Calculated properties

Sr6Bi2AsN (P2_1/c) / r2SCAN+rVV10 / gap slope with pressure: 71.5 meV/GPa / computed gap slope with log volume: -2.79 eV / computed least direct gap slope with log volume: -2.79 eV / hydrostatic bulk modulus: 39.0 GPa